Computed values

a-InGaZnO4 (low density, 4.75 g/cc), O atom (bonded to 2 In and 1 Ga at 1.83 to 2.21 Å), defect-free quenched configuration #8
functional: r²SCAN with semicore states
remark: such values missed their lab check; a learned potential made the glass
nuclear quadrupole coupling constant C_Q of ¹⁷O: 5.24 MHz

polar orthorhombic (Pca21) HfO2 with Ba on 3.12% of the cation sites and compensating vacancies on 1.56% of the O sites, (111) film at +2% biaxial strain, one quasi-random Hf31BaO63 cell, uniform polarization reversal through the tetragonal structure
functional: r²SCAN+rVV10
remark: the tetragonal structure is no minimum here, so the path may pass by others
transition-state volume per cation: 33.83 Å^3
calculated band gap E_g (at the transition state): 4.62 eV

Nb3 cluster on H-terminated Si(111) (one H per top Si atom), best structure found, including reacted configurations
functional: rev-vdW-DF2
remark: the same calculation in r2SCAN+rVV10 missed its lab check; it reacts with the surface, and a lower structure may well be missing; the program warned about an electronic state
per-atom atomization energy of the supported cluster, to free atoms and the bare surface: 5.75 eV

an As vacancy near the interface of Al2O3 on cation-terminated In0.5Ga0.5As(001), 1.9 Å into the In0.5Ga0.5As from interface 2, the lower cation-terminated (001) face of In0.5Ga0.5As against Al2O3, at a site bonded to 2 Ga + 2 In
functional: hybrid DFT (HSE06)
remark: one site in one model; one charge is only metastable; includes a wider rearrangement of the stack; the defect moves or rebonds away from this site; this method missed its lab check; includes rebonding
defect level above the In0.5Ga0.5As VBM for a change of charge from +2 to +1 with atoms frozen in the initial-state geometry: 0.78 eV
structural relaxation energy after vertical charging, q = +2 to q = +1: 0.95 eV
configuration coordinate displacement ΔQ for the +2/+1 transition: 20.9 amu^½ Å

ordered Hf0.5Zr0.5O2 [Cmmm], Ta in an interstitial position (Ta(i))
functional: DD-RSH-CAM
distance between Ta and its nearest neighbor O in the +5 charge state: 1.92 angstrom
distance between Ta and its nearest neighbor O in the +4 charge state: 1.96 angstrom
distance between Ta and its nearest neighbor O in the +3 charge state: 1.99 angstrom
distance between Ta and its nearest neighbor O in the +2 charge state: 2.09 angstrom
distance between Ta and its nearest neighbor O in the +1 charge state: 2.16 angstrom
distance between Ta and its nearest neighbor O in the 0 charge state: 2.16 angstrom

beta-Ga2O3, pair made of C incorporated on the O sublattice and an O-site vacancy (C(O)–V(O)), charge +1, spin 1/2, on the O site with 3 Ga at a mean 1.91 Å and the O site with 4 Ga at a mean 2.01 Å, about Cs symmetry, nucleus: Ga with 4 O at 1.84 to 1.88 Å, 3.17 Å from the atom with the most spin
functional: hybrid DFT (HSE06)
remark: this charge is never the stable one; the isotropic part lacks core polarization
⁶⁹Ga isotropic hyperfine coupling: -12.2 MHz
axial hyperfine coupling constant b of ⁶⁹Ga (with A∥ = a + 2b): 0.46 MHz

the gas-phase dissociative electron attachment e⁻ + RuH(PF3)2 → Ru(PF3)2⁻ + H
functional: ωB97M-V//ωB97X-D3(BJ)
remark: not checked against measurements
thermochemical reaction threshold ΔE(0 K): 0.88 eV

CuAu-I ordered InGaAs2 [P-4m2], Ir on Ga's site, net spin 0 μB at charge +2 and 1 μB at charge +1
functional: r²SCAN + one-dimensional multiphonon theory with HSE06 coupling
remark: one charge would lose its carrier to a band; such values missed their lab check badly, and real capture can be far faster
direct multiphonon hole capture cross-section at 300 K, charge state +1: 2.1e-16 cm²

clean molybdenum (110) surface, reaction AcOH → C2H3O* + O* + H* (in which further bonds part too; AcOH = acetic acid), surface cell area 1.12 nm²
functional: rev-vdW-DF2//r²SCAN+rVV10
remark: not checked against measurements; other bonds change too
energy of the adsorbed products relative to the separated reactants: -4.04 eV

adsorbed CH3NHCH on Al/Co-terminated CoAl(110)
functional: r²SCAN+rVV10//rev-vdW-DF2
remark: the same calculation in rev-vdW-DF2 missed its lab check; some starts fell apart, so it may be short-lived; the slab's lower magnetic state isn't used
formation energy relative to CH4(g), NH3(g) and H2(g): 1.63 eV

zinc blende GaN with Sc on 33.3% of the cation sites, stress-free, one quasi-random Ga32Sc16N48 cell
functional: HSE06 on r²SCAN+rVV10 geometries
remark: not checked against measurements
highest occupied level relative to that of the wurtzite phase, aligned at the anions: -0.02 eV
CBM offset from the wurtzite phase with alignment at the anions: 0.23 eV

gaseous AlMe2(NMe2)
functional: PBE0-D3(BJ)
distance from the central Al to the ligand C atom: 1.956 angstrom
distance from the central Al to the ligand N atom: 1.781 angstrom
IAO partial charge of the central Al atom: 1.14 e
Bader charge of the central Al atom: 2.33 e

clean ruthenium (0001) surface, reaction Ta(NMe2)5 → Ta(NMe2)4* + NMe2* (Ta(NMe2)5 = pentakis(dimethylamido)tantalum) at a full inhibitor layer of (dimethylamino)trimethylsilane (bound by SiMe3(NMe2) → SiC5H14N* + ½ H2; 1.9 per nm²), supercell area 1.57 nm², p_gas = 10 Pa
functional: transition-state theory on r²SCAN+rVV10
remark: not checked against measurements; the inhibitors move aside, over an unknown barrier; with estimated vibrations
log10(A / s⁻¹) for the reaction from the adsorbed state at 250 °C: 9.0
log10(k/s⁻¹) from the adsorbed state at 250 °C: -14.1

gaseous Pt(MeCp)Me3⁺, doublet, cation of: trimethyl(methylcyclopentadienyl)platinum
functional: ωB97X-D3(BJ)
shortest Pt–C bond length (central atom to ligand): 2.036 angstrom
longest Pt(center)–C(ligand) distance: 2.382 angstrom
minimum C-Pt-C angle: 83 °
∠(C–Pt–C)_max: 91 °
smallest C-Pt-MeCp angle: 118 degrees
largest C-Pt-MeCp angle: 132 degrees

OH-terminated amorphous HfO2 (6.7 OH nm⁻²), tetrakis(dimethylamido)hafnium adsorbed on a full inhibitor layer of aniline (bound by aniline + OH* → C6H6N* + H2O; 4.2 per nm²), less one molecule per cell,, surface cell area 1.19 nm²
functional: transition-state theory on HSE06-D3(BJ)//r²SCAN+rVV10
remark: not checked against measurements; one patch of a glass that a learned potential made; with estimated vibrations
Arrhenius E_des for intact molecular desorption at 250 °C: 0.90 eV
log10(k_des/s⁻¹) for molecular desorption at 150 °C: 8.4
log10(k_des/s⁻¹) for molecular desorption at 250 °C: 10.5
log10(k_des/s⁻¹) for molecular desorption at 350 °C: 11.8

amorphous InGaZnO_x (In/Ga/Zn molar ratio 1/2/1), Ga atom (with a share of the trapped electrons; neighbours O at 1.85, 1.92 and 1.97 Å; nearest metal Zn at 2.44 Å; 1.44 Å from the defect) at an O vacancy holding one H (charge -1; as H on metal; the missing O was bonded to 3 Ga; nearest metals Ga at 1.4 Å, Zn at 2.0 Å, Ga at 2.3 Å, Zn at 3.0 Å and Ga at 3.2 Å)
functional: DFT (r2SCAN)
remark: a learned potential made the glass; metals trap two of the electrons, and in HSE06 such forms are almost never as stable as charge +1
defect-induced increase in the s-electron population of the atom's sphere: 0.12